First-principles data

Calculations on an O atom (bonded to 3 In and 1 Zn; 3.14 Å from the defect) at an O vacancy holding two H (charge +2; as one H on metal and a hydroxyl; the missing O was bonded to 1 In and 2 Ga; nearest metals Ga at 1.7 Å, In at 2.2 Å, Ga at 2.5 Å, Zn at 3.0 Å and Ga at 3.5 Å) in amorphous InGaZnO4 with a low mass density of 5.53 g cm⁻³ with r²SCAN (remark: such values missed their lab check; a learned potential made the glass) yield a NQCC C_Q for ¹⁷O of 1.69 MHz and an electric field gradient asymmetry parameter of 0.85.